First-principles data

Na$_3$Cu$_4$O$_8$ (sodium copper oxide) (P-1, no. 2) was studied in DFT-r2SCAN, where its density equals 4.15 g/cm³, its energy above competing phases equals 53 meV/atom, its cohesive energy equals 3.75 eV/atom and its states at Fermi level equals 0.34 per eV per atom. Within DFT-r2SCAN, intermetallic Pt$_9$Pb (I4/mmm, no. 139) is found to have a density of 20.33 g/cm³, an energy above competing phases of 37 meV/atom, a cohesive energy of 5.42 eV/atom and a states at Fermi level of 1.18 per eV per atom. Within DFT-PBE, CsLuCl$_4$ (cesium lutetium chloride) (I4$_1$/a, no. 88) is found to have a net magnetic moment of 0.00 μB per atom. ZnBe2MoN4 (I-4) (compare: mixture) was studied in BEEF-vdW against the same mixture, where its energy in BEEF-vdW above the mixture of its competing phases equals 61 meV per atom.